| formula | symmetry | system | method | remark | result |
|---|---|---|---|---|---|
| Ge dangling bond back-bonded to three Si atoms near the SiO2/relaxed Si0.75Ge0.25(001) interface | - | 0.5 Å into the Si0.75Ge0.25 from interface 2, total charge +1, reaction: Ge-H + H on an anion → bare Ge + H2 | r²SCAN + transition-state theory with a kT/h prefactor | one path at one site in one model; may include a change elsewhere in the stack; the same calculation in HSE06 missed its lab check | log10 of the zero-point-corrected forward rate per second (at 125 °C) 8.1; log10 of the zero-point-corrected forward rate per second (at 400 °C) 10.3; log10 of the zero-point-corrected reverse rate per second (at 125 °C) 10.2; log10 of the zero-point-corrected reverse rate per second (at 400 °C) 11.5 |
| the aqueous cleavage of the Al-P bond of AlCl2(H2O)-PH2 (a cluster model of AlP) by HF | - | 3 further explicit waters, etchant at 1 mol/L, a path on which the metal first binds the new group | r²SCAN-D4/SMD//B3LYP-D4 | this method missed its lab check; the change with temperature is unreliable; the metal has fewer neighbors than in many solids, so may react far more easily than its film; the metal may hold too few waters; ωB97M-V's barriers on metals are below measured ones | log10 of the Eyring rate per bond in s⁻¹ (80 °C, 1 mol/L of etchant) 4.4 |
| Mo30Si45C25 as a non-crystalline solid | - | from a melt-quench simulation | PBEsol | some light atoms bonded to each other; a learned potential made the glass | shortest distance from C to the nearest C 1.38 Å; shortest distance from C to the nearest Mo 1.98 Å; shortest distance from C to the nearest Si 1.80 Å; shortest distance from Mo to the nearest Mo 2.66 Å; shortest distance from Mo to the nearest Si 2.36 Å; shortest distance from Si to the nearest Si 2.34 Å |
| cubic Y2O3 | Ia-3 | Hf on Y's site next to interstitial O, charge 0, spin 1/2, on the Y site with 6 O at a mean 2.28 Å, about C1 symmetry, nucleus: O with 1 O at 2.16 Å, 1 Hf at 2.18 Å and 3 Y at 2.27 to 2.49 Å, 2.16 Å from the atom with the most spin | HSE06 | this charge is never the stable one | isotropic ¹⁷O hyperfine coupling a -71.4 MHz; axial ¹⁷O hyperfine coupling b (A∥ = a + 2b) -56.2 MHz; quadrupole coupling eQVzz/h of ¹⁷O -5.04 MHz; field-gradient asymmetry η 0.49; net spin on the atom (in its Voronoi cell) 0.348 electrons; net s spin on the atom (in its PAW sphere) 0.011 electrons |
| 4H-SiC | P63mc, No. 186 | defect pair of a H interstitial defect and an O interstitial defect, net magnetization 1 μB (q = 0), 0 μB (q = -1), metastable geometry for q = -1 | DD-r²SCAN | one charge is never the lowest (negative U) | mass-weighted displacement ΔQ between the charge states (0/-1) 2.09 amu^½ Å; largest displacement of an atom between the charge states (0/-1) 0.29 Å |
| Ta4N5 | I4/m, No. 87 | substitutional Y on the Ta site, rich limits from the elemental reference phases or the onset of spontaneous vacancy formation, neglecting secondary compound phases | PBEsol on r²SCAN geometries | not checked against measurements | solution energy (Ta-rich, Y from bulk Y) -0.06 eV; solution energy (N-rich, Y from bulk Y) -2.89 eV |
| alpha-Al2O3 | R-3c, No. 167 | defect pair of substitutional La on the Al site and substitutional Zn on the Al site, lowest-energy configuration for each charge state | DD-r²SCAN | not checked against measurements | relaxation volume (charge 0) 22.3 Å³ |
| amorphous Al2O3 film on bixbyite-phase In2O3(001) | - | O atom (bonded to 1 Mg at 2.10 Å and 3 In at 2.10 to 2.23 Å; bonded to the added Mg; 2.4 Å into the bixbyite In2O3 from the interface) at Mg on In's site with added H (charge 0; 3.8 Å into the bixbyite In2O3 from the interface) in a stack | HSE06 ΔSCF | atoms' shifts narrowly missed their lab check; one small model of the interface | core-level O 1s binding-energy shift (relative to the mean line inside the bixbyite In2O3 without the defect) -0.28 eV |